DFT results

SOGGA predicts that Ni4CuAgAl6 (C2/m, no. 12) (keeping the Ti4CuAgAl6 lattice) has a D(E) averaged from about 0.4 eV below to about 0.4 eV above EF of 0.457 states/eV per atom.

DFT-LDA gives Fe2AlV (Cmmm) (remark: doubtful: the average over energy may be far from the value at the Fermi level itself, and can even change the other way) a D(E) averaged from about 0.4 eV below to about 0.4 eV above EF of 0.701 states/eV per atom.

GGA-PBEsol gives MnFePt2Ni4 (C222, no. 21) a D(E) averaged from about 0.4 eV below to about 0.4 eV above EF of 1.258 states/eV per atom, a spin polarisation in the vicinity of the Fermi level of -8.29 %, an isotropic shear modulus μ (Hill approximation) of 94.26 GPa, an aggregate Young's modulus Y (VRH) of 245.9 GPa, a maximum phonon frequency at Γ (simulation cell) of 276.0 cm-1 and a largest atomic spin magnetic moment of 3.051 μ_B.

optB88-vdW predicts that Pd2Ni4ZnCd5 (I4/mmm, no. 139) has a D(E) averaged from about 0.4 eV below to about 0.4 eV above EF of 0.454 states/eV per atom.

BEEF-vdW gives La3SnO (Pm-3m, no. 221) a D(E) averaged from about 0.4 eV below to about 0.4 eV above EF of 1.057 states/eV per atom.

HSE06 hybrid DFT gives SrCdCu4O6 (Pmm2, no. 25) ((001)-plane biaxial strain: +1.2%) a D(E) averaged from about 0.4 eV below to about 0.4 eV above EF of 0.221 states/eV per atom, a strain-induced change in total energy of 2.616 meV atom⁻¹ and a mean in-plane normal stress in the tension-positive convention of 2.692 GPa.

HSE06 hybrid DFT predicts that Co6Zn3Si2Ge (Cmmm) has a D(E) averaged from about 0.4 eV below to about 0.4 eV above EF of 0.358 states/eV per atom.

optB88-vdW gives HfTa3Pd2Si4 (Cm, no. 8) a D(E) averaged from about 0.4 eV below to about 0.4 eV above EF of 0.323 states/eV per atom.